Computed values

[LDA] rock salt Zn0.67Mg0.33O with S on 4.17% of the anion sites, zero stress, one Zn32Mg16O46S2 special quasirandom structure (SQS) (remark: the same calculation in r2SCAN+rVV10 missed its lab check): energy relative to the wurtzite-type (B4) structure = 92.6 meV per formula unit
[r2SCAN+rVV10] zinc and germanium co-doped GaN, rocksalt phase, at 16.7% and 16.7% of the cation sites, respectively, zero stress, one Ga32Zn8Ge8N48 special quasirandom structure (SQS) (remark: not checked against measurements): lattice parameter a = 4.221 Å
[r2SCAN] amorphous In-Ga-Zn-O (In:Ga:Zn = 1:4:1), Ga atom (bonded to 5 O; to 4 O without the defect; 3.66 Å from the defect) at an O vacancy holding one H (charge -1; as H on metal; the missing O was bonded to 1 In, 1 Ga and 1 Zn; nearest metals Ga at 1.7 Å, In at 2.0 Å, Zn at 2.2 Å, Ga at 3.2 Å and Ga at 3.7 Å) (remark: such values missed their lab check; a learned potential made the glass; metals trap two of the electrons, and in HSE06 such forms are almost never as stable as charge +1): C_Q(⁷¹Ga) = -19.5 MHz, quadrupole asymmetry parameter η = 0.70
[DD-RSH-CAM] InAlP2 (space group P-4m2), Mn on Al's site (remark: this method missed its lab check on levels): zero-phonon energy for electron capture at a centre of charge 0 = 2.11 eV, Franck–Condon relaxation energy on electron trapping by the 0 charge state = 0.13 eV, average phonon energy for electron capture in charge state 0 = 34 meV, lower bound on the electron–phonon coupling strength (Huang–Rhys S) for electron capture at defect charge 0 = 3.8, classical electron capture barrier for charge state 0 = 7.43 eV, luminescence peak if a centre of charge 0 captures an electron radiatively = 1.98 eV